DFT results

formula & space group & system & theory & remark & result \\
\hline
TiO$_2$:Ge (rutile, 1 Ge_Ti in 8 f.u.) & - & (101) layer lattice-matched to SnO$_2$ by in-plane strain, P1 symmetry, axes labeled as in ideal rutile & DFT (LDA) & not checked against measurements; undoped rutile TiO2 comes out much too soft; includes local shifts around the defects & mean polar displacement Δ_Ti along a 0.061 Å; average polar shift of Ti in the b direction 0.061 Å; polar displacement parallel to c averaged over titanium sites 0.046 Å \\
La-doped tetragonal (P42/nmc) Hf$_{0.5}$Zr$_{0.5}$O$_2$ with La on 12.5% of cation sites and compensating vacancies on 3.12% of O sites & - & epitaxially strained to the (001) plane of the polar phase at -2% biaxial strain, in its own lowest-energy orientation, single Hf$_{14}$Zr$_{14}$La$_4$O$_{62}$ SQS & DFT (PBEsol) & the same calculation in r2SCAN+rVV10 missed its lab check; the tetragonal cell is distorted, and is tetragonal only on average & average clamped static dielectric constant 32.9; static dielectric constant ε$_{33}$ along the film normal (fixed strain, 4-fold axis along the normal) 31.0; minimum principal static dielectric constant (clamped, constant strain) 28.7; second-largest principal static permittivity at constant strain 32.8; largest principal static ε$_r$ at constant strain 37.3 \\
vicinal 4H-SiC(000$\bar{1}$) surface with bilayer steps and H termination & - & reaction CH4(g) + H* → CH3* + H2(g) (exchange with a surface group; the two bonds swap partners) at a surface Si atom at a step's edge, 2.62 nm² surface cell & ωB97M-V//r2SCAN+rVV10 & not checked against measurements & E$_{ads}$ before reaction (negative = bound) -0.18 eV; E$_{rxn}$ (separated products vs. separated reactants) 0.35 eV; ΔE$_{rxn}$ from the separated reactants to the adsorbed products, prior to desorption 0.30 eV; desorption energy E$_{des}$ (gaseous product) 0.06 eV \\
amorphous InGaZnO4 & - & Zn atom (neighbours O at 1.88, 1.99 and 2.02 Å; nearest metal Ga at 2.84 Å; 1.96 Å from the defect) at an O vacancy (charge +1; the missing O was bonded to 1 Ga and 3 Zn; nearest metals Ga at 1.6 Å, Zn at 2.0 Å, Zn at 2.7 Å, Zn at 2.8 Å and Ga at 3.6 Å) & LAK on r2SCAN geometries & not checked against measurements; a learned potential made the glass; the isotropic part lacks core polarization; this form is never the stable one in HSE06 & isotropic part of the ⁶⁷Zn hyperfine interaction 30.2 MHz; principal ⁶⁷Zn hyperfine coupling constant of smallest magnitude 20.2 MHz; ⁶⁷Zn hyperfine tensor eigenvalue of second-largest magnitude 24.6 MHz; largest-magnitude ⁶⁷Zn A-tensor principal component 45.8 MHz \\
extra In atom in amorphous SiO$_2$ with one OH group per six Si & - & charge +2 e, most stable site in each amorphous cell, cell-averaged & DFT (r2SCAN) & this method missed its lab check; the glass is a bond-switching model & nearest-neighbor distance of In 2.26 Å \\
the gas-phase dissociative ionization e⁻ + Mo(PhEt)(CO) → Mo(PhEt) + CO⁺ + 2 e⁻ & - & PhEt: ethylbenzene & PBE0-D3(BJ)//ωB97X-D3(BJ) & not checked against measurements & reaction threshold energy from thermochemistry at 0 K 16.20 eV \\
the reaction 3 Rh(acac)(CO)2(g) + 8 SiH3Cl(g) → Rh3Si4(s) + 3 CH3CCH(g) + 4 SiCl2(g) + 3 CH2CO(g) + 6 CO(g) + 21/2 H2(g) + 3 H2O(g) & - & acac: acetylacetonate & CCSD(T) with measured sublimation enthalpies and rev-vdW-DF2's formation energy of the solid & - & heat of reaction at 298 K (ΔH) 9.73 eV \\
bixbyite indium(III) oxide & Ia$\bar{3}$ & $\mathrm{Hg_{In}}$, lowest-energy configuration for each charge state & DD-r2SCAN & not checked against measurements & charge-state transition level (+/0) referenced to the VBM 1.26 eV; pressure derivative of the (+1/0) level position above the valence-band maximum 5 meV/GPa; pressure coefficient of the (+1/0) transition level relative to the conduction band, as depth below the CBM 30 meV/GPa \\
amorphous HfO2 & - & one H2 molecule, at one cell's bottleneck, in a ring of 4 Hf and 4 O atoms, centred 1.28 Å from the nearest atom of the undisturbed glass, closest contact H to O 1.48 Å & PBE0-D3(BJ) on r2SCAN+rVV10 geometries & not checked against measurements; a learned potential made the glass; bonds of the glass change; for the intact gas, which may also react with the glass & permeation energy barrier ΔE$_{perm}$ (top of the easiest pathway through the glass, with the free gas as zero) 2.35 eV; activation energy for diffusion, from the most stable site to the top of the easiest path through the glass 2.04 eV \\
2H-tungsten diselenide & - & $\mathrm{Be_{W}}$ & DD-RSH-CAM & - & nearest-neighbour Be–Se distance, charge state -1 2.14 Å; magnitude of the Be displacement from its lattice site for defect charge -1 0.77 Å \\
non-crystalline In–Ga–Zn oxide with [In]:[Ga]:[Zn] = 2:1:1 & - & Ga atom (neighbours O at 1.88, 1.92, 1.97 and 1.98 Å; H at 1.78 Å; nearest metal Zn at 3.04 Å; 1.78 Å from the defect) at interstitial H (charge -1; as H on metal; nearest metals Ga at 1.8 Å, In at 2.0 Å, Zn at 2.5 Å, In at 3.1 Å and Ga at 3.2 Å) & DFT (r2SCAN) & not checked against measurements; a learned potential made the glass; usually not the lowest form at this charge; without the cell's charged background, about 0.2 eV higher per unit of positive charge; with the core hole its sign may differ & initial-state Ga 1s core-level binding energy shift relative to the Ga average in the defect-free film 0.18 eV; Ga 1s BE shift (initial state only, same atom, defective minus pristine) 0.08 eV \\
N_O defect in a-In-Ga-Zn-O with a cation ratio of In:Ga:Zn = 4:2:3 & - & Fermi level at the conduction band edge, reference states ½N$_2$ and ½O$_2$, oxygen site with original nearest neighbors Zn (1.90 Å) and In (2.05, 2.19 Å) & HSE06 (relaxed in HSE06) & a learned potential made the glass; not checked against measurements, and a related check on crystals missed; one site in one model; may include the glass's own relaxation & defect formation energy, q = +1 5.01 eV; defect formation energy, q = 0 4.56 eV; defect formation energy, q = -1 3.88 eV \\
amorphous SiO2 with 4.1 OH per nm² & - & reaction O-H* + WF6 → O-WF5* + HF (first ligand exchange), 1.45 nm² cell & RPBE//r2SCAN+rVV10 & not checked against measurements; one patch of a glass that a learned potential made & adsorption energy E$_{ads}$ of the reactant (negative = exothermic) 0.22 eV; energy of reaction ΔE$_r$ (reactants and products both separated) 0.50 eV; reaction energy ΔE at the best site sampled, with reactants and products at infinite separation 0.22 eV; energy of the adsorbed products relative to the separated reactants, prior to desorption 0.26 eV; desorption energy of the gaseous byproduct 0.24 eV \\
zinc-blende BP & F-43m & Ti on B's site, charge +1, Ti relaxed off the site, no free-carrier scattering, 1e20 defects/cm³ & HSE06 (partly with r2SCAN force constants) + T-matrix and Boltzmann transport & the same calculation in r2SCAN missed its lab check on dopants that give free carriers; from a small supercell, whose images affect the defect strongly & lattice thermal conductivity reduction at 300 K 70 %; added lattice thermal resistivity Δ(1/κ$_L$) at 300 K 4.4 m K/kW \\
splitting of SiICH$_3$* into CH$_3$* and SiI* on the NbSi$_2$(10$\bar{1}$2) surface with silicon as the outermost layer & - & - & harmonic transition-state theory on rev-vdW-DF2 & this method missed its lab check on barriers; the surface itself rearranges & base-10 logarithm of the forward reaction rate constant in s⁻¹ at 200 °C 0.3; base-10 logarithm of the forward reaction rate constant in s⁻¹ at 300 °C 2.4; base-10 logarithm of the forward reaction rate constant in s⁻¹ at 400 °C 3.8 \\
ordered Hf$_{0.5}$Zr$_{0.5}$O$_2$ & Cmmm & $\mathrm{Ge_{Zr}}$ & hybrid DFT (HSE06) & a charge may not be stable; the carriers may be the host's own; the host's gap may be too narrow & charge-state transition level (2+/+) referenced to the VBM 0.39 eV; charge-state transition level (2+/+) under the CBM 4.93 eV \\
wurtzite AlN with Zn on 12.5% of the cation sites and Hf on 12.5% of the cation sites & - & stress-free, one quasi-random Al36Zn6Hf6N48 cell & DFT (PBEsol) & not checked against measurements & a lattice parameter 3.199 Å; cell parameter c 5.019 Å \\
rock-salt magnesium oxide & - & ($\mathrm{Va_{Mg}}$ + $\mathrm{H_{i}}$) complex, charge 0, spin 1/2, about C4v symmetry, nucleus: Mg with 6 O at 2.04 to 2.15 Å, 2.14 Å from the atom with the most spin, mean of 4 alike & hybrid DFT (HSE06) & HSE06, which gave the structure, may spread the hole too far; the isotropic part lacks core polarization & ²⁵Mg Fermi contact term a$_{iso}$ 2.12 MHz; magnesium-25 anisotropic HFCC b defined by A∥ = a$_{iso}$ + 2b -0.23 MHz \\
gas-phase reaction Cr(PF3)5 → Cr(PF3)4 + PF3 & - & - & a collision-limit estimate on PBE0-D3(BJ) & not checked against measurements & log10 k$_∞$ (s⁻¹), upper bound, 200 °C -1.0; log10 k$_∞$ (s⁻¹), upper bound, 300 °C 2.4; log10 k$_∞$ (s⁻¹), upper bound, 400 °C 4.7 \\
non-crystalline In–Ga–Zn oxide with [In]:[Ga]:[Zn] = 1:3:2 & - & O atom (bonded to 3 Ga and 1 Zn at 1.88 to 2.21 Å), pristine structure from quench run 7 & r2SCAN with semicore states & such values missed their lab check; a learned potential made the glass & ¹⁷O NMR quadrupolar coupling parameter C_Q -2.43 MHz \\
tantalum hemicarbide & P$\bar{3}$m1 & H interstitial migration, tunneling neglected, fastest direction, which lies in the (001) plane, at 1 bar H$_2$, assuming a dilute solution and no compound formation & r2SCAN + harmonic transition-state theory & not checked against measurements & log10 P (permeability in atoms/m/s, T = 400 °C) 16.7; log10 P (permeability in atoms/m/s, T = 800 °C) 17.6 \\
the gas-phase dissociative ionization e⁻ + WHF3 → WHF2 + F⁺ + 2 e⁻ & - & - & ωB97M-V//ωB97X-D3(BJ) & not checked against measurements; a ground state's spin is unsure & reaction threshold energy from thermochemistry at 0 K 23.03 eV \\
adsorbed layer of NH on Al-terminated RuAl(100) & - & surface cell area 1.07 nm² & rev-vdW-DF2 & - & work function at a coverage of 0.9 per nm² 3.46 eV; average net Bader charge on each adsorbate at 0.9 nm^-2 -1.44 e; work function at a coverage of 3.7 per nm² 3.64 eV; average net Bader charge on each adsorbate at 3.7 nm^-2 -1.41 e; work function at a coverage of 5.6 per nm² 3.83 eV; average net Bader charge on each adsorbate at 5.6 nm^-2 -1.41 e \\
L12 ScPd$_3$ & Pm$\bar{3}$m & - & TASK & not checked against measurements & product of bulk resistivity and electron mean free path, ρ₀λ, for constant mean free path 13.3 ×10⁻¹⁶ Ω m² \\
gas-phase reaction GaMe2(OH) → GaMe(OH) + Me & - & - & PBE0-D3(BJ) & not checked against measurements & bond strength as the dissociation enthalpy at T = 298 K 301.7 kJ mol⁻¹; entropy change of the reaction at 298 K and 1 bar 153 J/(mol K) \\
aqueous [Al(H3SiO4)(H2O)5]²⁺ & - & octahedral, singlet, ligand bound by 1 O, protonated at O ×3; ligand, in any protonation state: silicate & ωB97M-V/SMD//B3LYP-D4 with 12 explicit outer waters & - & net IAO charge on the outer-sphere waters 0.77 e \\
gas-phase reaction AlH2(OiPr) → AlH3 + Me2CO & - & - & ωB97M-V//PBE0-D3(BJ) & not checked against measurements & reaction enthalpy at 298 K 185.8 kJ mol⁻¹; ΔG$_r$ at 298 K and 1 bar 140 kJ mol⁻¹; ΔG$_r$ at 500 K and 1 bar 109 kJ mol⁻¹; ΔG$_r$ at 700 K and 1 bar 79 kJ mol⁻¹ \\
complexation reaction [RuF4(H2O)2] + F⁻ ⇌ [RuF5(H2O)]⁻ + H2O in aqueous solution & - & - & LC-ωPBE-D3(BJ)/SMD//B3LYP-D4 with no outer waters & the same calculation in ωB97M-V/SMD missed its lab check; the method's mean absolute error on like measurements is 8.8 log units & decadic logarithm of the complexation constant at 25 °C 15.9 \\
hydroxylated m-ZrO$_2$($\bar{1}$11) with 4.5 × 10¹⁴ bridging OH/cm² & - & reaction O-H* + Hf(NMe2)4 → O-Hf(NMe2)3* + HNMe2 (Hf(NMe2)4 = tetrakis(dimethylamido)hafnium) at a full inhibitor layer of butanal (bound by butanal + H* → C4H9O*; 3.0 per nm²), supercell area 1.33 nm², p$_{gas}$ = 10 Pa & transition-state theory on HSE06-D3(BJ)//r2SCAN+rVV10 & not checked against measurements; an unconfirmed saddle; the separated products may be too high; with estimated vibrations & log10 of net reaction events per site per second at 150 °C, disregarding competing reactions -12.0; log10 of net reaction events per site per second at 250 °C, disregarding competing reactions -11.1; log10 of net reaction events per site per second at 350 °C, disregarding competing reactions -10.5 \\
gaseous Ru(cod)(CO)2⁺ & - & doublet, cation of: dicarbonyl(1,5-cyclooctadiene)ruthenium & ωB97X-D3(BJ) & - & shortest centre–ligand Ru–C bond distance 1.933 Å; maximum centre-to-ligand Ru–C distance 2.352 Å; C–Ru–C valence angle 91 deg; C-Ru-cod angle 134 degrees \\
individual Co atom on an uncovered GaN(10$\bar{1}$0) substrate & - & - & DFT (PBEsol) & the same calculation in r2SCAN+rVV10 missed its lab check on barriers; assumes that the spin changes freely along the path; functionals disagree on its spin & E$_a$ for hopping along the fast-diffusion direction 0.484 eV; adatom migration barrier for hopping in the second most favorable direction 1.611 eV \\
adsorbate-free Pt(111) & - & one impact of a neutral 4 eV Xe atom, target at 0 K, bombarded at 45° to the normal, line of incidence 1.61 and 1.20 Å from two Pt atoms in the top surface plane, depth zero at the highest host atom, negative on the vacuum side & r2SCAN molecular dynamics & one trajectory, not a mean & projectile's kinetic energy 136.8 fs into the simulation 2.51 eV; projectile's kinetic energy 172.8 fs into the simulation 2.40 eV; projectile's kinetic energy 244.8 fs into the simulation 2.60 eV; projectile's kinetic energy 316.8 fs into the simulation 2.72 eV; projectile's kinetic energy 388.8 fs into the simulation 2.67 eV; projectile's kinetic energy 460.8 fs into the simulation 2.62 eV \\